DFT results

Calculations on KLa3O2N2 (space group Cm) with r2SCAN+rVV10 yield a density of 5.81 g/cm³ and a cohesive energy of 5.86 eV/atom. In the lab, AlNa3P2 (Ibam) shows a density of 1.94 g/cm³ (orthorhombic, X-ray density). With r²SCAN, we obtain for AlNa3P2 (space group Ibam, orthorhombic) a density of 1.96 g/cm³, an energy above competing phases of -67 meV/atom and a cohesive energy of 2.92 eV/atom. With r2SCAN+rVV10, we obtain for Bi3O2S3 (space group I4/mmm, tetragonal) a density of 7.63 g/cm³, an energy above competing phases of 31 meV/atom and a cohesive energy of 3.66 eV/atom. With r2SCAN+rVV10, we obtain for In2SiF6 (space group Fm-3m, cubic) a density of 4.26 g/cm³ and a cohesive energy of 4.47 eV/atom. With r²SCAN, we obtain for PbSb2O6 (space group P-31m) a density of 6.85 g/cm³, an energy above competing phases of -82 meV/atom and a cohesive energy of 4.32 eV/atom. Calculations on K2NH2Br (space group Cmm2, orthorhombic) with r²SCAN yield a density of 2.41 g/cm³, an energy above competing phases of 30 meV/atom and a cohesive energy of 3.00 eV/atom. Calculations on Na2CaTeI2 (space group I4/mmm) with r2SCAN+rVV10 yield a density of 4.01 g/cm³ and a cohesive energy of 3.24 eV/atom. With r²SCAN, we obtain for Sc2Ge2O7 (space group P41212) a density of 4.54 g/cm³, an energy above competing phases of 26 meV/atom and a cohesive energy of 5.99 eV/atom. With r²SCAN, we obtain for SrPd3H2 (space group R-3m) a density of 7.96 g/cm³, a cohesive energy of 3.55 eV/atom and a states at Fermi level of 0.12 per eV per atom. Calculations on VS3 (space group C2/m, monoclinic) with r²SCAN yield a density of 3.08 g/cm³, a cohesive energy of 4.03 eV/atom and a states at Fermi level of 0.44 per eV per atom. As measured, CuS (covellite, P63/mmc) has a density of 4.671 g/cm³ (synthetic material, specific gravity). With r²SCAN, we obtain for copper monosulfide (CuS) (space group P-6m2, hexagonal) a density of 4.71 g/cm³, an energy above competing phases of 12 meV/atom and a states at Fermi level of 0.28 per eV per atom. Calculations on MoNb (space group Pm-3m, cubic) with r²SCAN yield a density of 9.40 g/cm³, a cohesive energy of 6.16 eV/atom and a states at Fermi level of 0.55 per eV per atom. Calculations on WSrLiN3 (space group Pna21, orthorhombic) with r²SCAN yield a density of 5.51 g/cm³ and a cohesive energy of 5.28 eV/atom. With r2SCAN+rVV10, we obtain for Pb2SrSe3 (space group P-3m1, trigonal) a density of 6.91 g/cm³, an energy above competing phases of 19 meV/atom and a cohesive energy of 3.94 eV/atom. Calculations on Ni2Y2I (space group Cmcm, orthorhombic) with r2SCAN+rVV10 yield a density of 6.16 g/cm³, an energy above competing phases of 2 meV/atom, a cohesive energy of 4.71 eV/atom and a states at Fermi level of 0.81 per eV per atom. Calculations on Pd2MgLu (space group Fm-3m, cubic) with r²SCAN yield a density of 9.45 g/cm³, an energy above competing phases of 1 meV/atom, a cohesive energy of 4.39 eV/atom and a states at Fermi level of 0.46 per eV per atom. With r²SCAN, we obtain for FeTeSe (space group Pmn21, orthorhombic) a density of 7.72 g/cm³, an energy above competing phases of 116 meV/atom and a cohesive energy of 3.31 eV/atom. With r²SCAN, we obtain for Ho3GaC (space group Pm-3m) a density of 8.62 g/cm³, an energy above competing phases of -48 meV/atom and a states at Fermi level of 0.07 per eV per atom. In experiments on Mg(BH4)2 (γ, Ia-3d), the density is 0.55 g/cm³. With r²SCAN, we obtain for magnesium borohydride (Mg(BH4)2) (space group I-4m2, tetragonal) a density of 0.54 g/cm³, an energy above competing phases of -30 meV/atom and a cohesive energy of 3.23 eV/atom. Calculations on CaZn(SeCN)4 (space group P1) with r²SCAN yield a density of 2.56 g/cm³, an energy above competing phases of 376 meV/atom and a cohesive energy of 4.60 eV/atom. Calculations on ZrYB4 (space group P6/mmm, hexagonal) with r²SCAN yield a density of 5.55 g/cm³, an energy above competing phases of -6 meV/atom, a cohesive energy of 6.61 eV/atom and a states at Fermi level of 0.23 per eV per atom. Experimentally, SiP2O7 (AIII, monoclinic, P21/c) has a density of 3.046 g/cm³ (single crystal, X-ray density, X-ray diffraction). Calculations on SiP2O7 (space group P63/m) with r²SCAN yield a density of 2.89 g/cm³, an energy above competing phases of 6 meV/atom and a cohesive energy of 5.63 eV/atom. Calculations on RaLiCl3 (space group Pm-3m, cubic) with r2SCAN+rVV10 yield a density of 4.82 g/cm³, an energy above competing phases of 4 meV/atom and a cohesive energy of 4.07 eV/atom. With r²SCAN, we obtain for sodium orthotantalate (Na3TaO4) (space group C2/m, monoclinic) a density of 5.38 g/cm³, an energy above competing phases of -100 meV/atom and a cohesive energy of 5.34 eV/atom.